Computed values

cubic nickel monoaluminide (Pm-3m), scandium on a nickel site at an antiphase domain boundary lying on (112), displacement vector 1/2[11-1]; r2SCAN; Bader charge of Sc (on the site nearest the fault plane) 1.34 e; distance from Sc to its nearest atom (on the site nearest the fault plane) 2.515 Å; Bader charge of Sc (far from the fault) 1.27 e; distance from Sc to its nearest atom (far from the fault) 2.637 Å; relaxation volume (far from the fault) 14.0 Å³
cubic scandium sesquioxide, O vacancy defect, charge state +2; r2SCAN; Bader charge of Sc (mean over 3 atoms 2.3 Å from the defect's centre) 2.02 e; Bader charge of Sc (one atom 2.4 Å from the defect's centre) 2.03 e; Bader charge of O (one atom 2.5 Å from the defect's centre) -1.41 e; Bader charge of O (mean over 3 atoms 2.6 Å from the defect's centre) -1.40 e; Bader charge of O (one atom 2.7 Å from the defect's centre) -1.40 e; Bader charge of O (mean over 4 atoms 3.2 Å from the defect's centre) -1.38 e